Task: estimate the r2SCAN+rVV10 result for the ligand transfer F* + AlCl(CH3)2 → Cl* + AlF(CH3)2, which hands Cl to a top Hf atom (originally bonded to 6 F; already with 1 Cl in place of as many F) on HfF4 (100) (1.52 nm^2 surface supercell).
Answer: length of the new Cl-Hf bond in the product 2.63 Å